Q: What does PBEsol give for the Σ89 (850)[001] symmetric tilt grain boundary in fcc Cu (remark: not checked against measurements)?
A: The W_sep (work of separation) is 3.08 J m⁻².